| Crystal | Case | Theory | Remark | Result |
|---|---|---|---|---|
| thermal ALD of Mo5Si3 on Si-terminated Mo5Si3(110) from Mo(C6H6)2, then SiH3CH3 | doses: 10 Pa for 2 s then 100 Pa for 10 s, with 5 s purges | a mean-field microkinetic model on r2SCAN+rVV10//rev-vdW-DF2 (worse than guessing on published processes) | this model missed its lab check; the model has no sink for the precursor's carbon, so any that stays limits growth; no growth of Mo5Si3, with solid SiC favoured; that may be false, as this functional puts deposition too far uphill | net Mo deposition per ALD cycle at 400 °C 0.00 atoms/nm²; net Si deposition per ALD cycle at 400 °C 0.00 atoms/nm² |
| Mo thermal ALD process Mo(CO)6/HI/H2 on Mo(110) | doses: 10 Pa for 2 s then 100 Pa for 10 s then 100 Pa for 10 s, with 5 s purges | a mean-field microkinetic model on RPBE//rev-vdW-DF2 (worse than guessing on published processes) | this model missed its lab check; the model has no sink for the precursor's carbon, so any that stays limits growth; saturation is unsure, as dense layers rebuild the surface; unlimited, CVD-like growth from an endless supply of gas, with solid C favoured; not yet steady | net Mo deposition per ALD cycle at 200 °C 2200 atoms/nm² |
| thermal ALD of MoSi2 from Mo(PF3)6 followed by Si2Cl6 and then H2 on the Si-terminated h-MoSi2(10-11) surface | doses: 10 Pa for 2 s then 100 Pa for 10 s then 100 Pa for 10 s, with 5 s purges | a mean-field microkinetic model on optB88-vdW//rev-vdW-DF2 (worse than guessing on published processes) | this model missed its lab check; no growth of MoSi2; that may be false, as this functional puts deposition too far uphill; not yet steady | net Mo deposition per ALD cycle at 200 °C 0.00 atoms/nm²; net Si deposition per ALD cycle at 200 °C 0.0066 atoms/nm² |
| thermal ALD of Mo2N on Mo/N-terminated β-Mo2N(001) from MoCl5, then NH3 | doses: 10 Pa for 2 s then 100 Pa for 10 s, with 5 s purges | a mean-field microkinetic model on rev-vdW-DF2 (worse than guessing on published processes) | this model missed its lab check; the model lacks some of a nitride's states, so a lack of growth may be false; saturation is unsure, as dense layers rebuild the surface; no growth of Mo2N, with solid MoCl2 favoured; that may be false, as this functional puts deposition too far uphill | net Mo deposition per ALD cycle at 100 °C 0.00 atoms/nm²; net N deposition per ALD cycle at 100 °C 0.00 atoms/nm²; net Mo deposition per ALD cycle at 200 °C 0.00 atoms/nm²; net N deposition per ALD cycle at 200 °C 0.00 atoms/nm² |